tetragonal Ag2CuAl (P4/mmm); LDA; mean density of states in a window of roughly ±0.4 eV centred on EF 0.284 states/eV per atom
LiBiO3 (R-3c); SevenNet-0 (machine-learned potential); G_VRH 51.39 GPa; Hill Young's modulus EH 131.3 GPa; C11 178.1 GPa; C12 73.41 GPa; C13 66.36 GPa; C33 129.6 GPa
Ta2TiCN2 (Pm); optB88-vdW; mean density of states in a window of roughly ±0.4 eV centred on EF 0.422 states/eV per atom
tetragonal LaGeSn (I-4m2); r²SCAN (remark: doubtful: it includes the strain energy of another functional's geometry); formation energy from the elements -0.66 eV atom⁻¹
monoclinic Pb2Cd2Se2TeS (Pc), 2 + 2 superlattice; PBEsol; average electron effective mass 0.19 m_e
BiSbSe2Te, atomically thin sheet, two layers, turned 180°, Se over Te; r²SCAN+D3(BJ) (remark: doubtful); VBM depth below vacuum 5.44 eV
2H-CuGaO2 (P63/mmc); PBEsol; formation energy from the elements -1.38 eV atom⁻¹
orthorhombic Cd2Hg2S3Se (Pmm2), 2 + 2 superlattice; r²SCAN; average electron effective mass 0.05 m_e
InGaTe2, atomically thin sheet; PBEsol+D4; formation energy from the elements -0.15 eV atom⁻¹
CdBr2 (cadmium bromide), atomically thin sheet, two layers, turned 180°, Br over a deeper Br; r²SCAN+D3(BJ); VBM depth below vacuum 7.58 eV
ZrS2 (zirconium disulfide), atomically thin sheet, two layers, turned 180°, S over S; PET-OMat-S+D3(BJ) (machine-learned potential); interlayer binding energy of the bilayer 0.253 J m⁻²
tetragonal CsRbSe (P4/nmm), 1 + 1 superlattice; PBEsol; mass per unit volume 3.679 g/cm3; average nearest-neighbor distance 3.501 Å; length of lattice vector a 5.745 Å; lattice parameter c 8.135 Å; average bond length from Rb to its 4 closest atoms 3.462 Å; average bond length from Cs to its 4 closest atoms 3.578 Å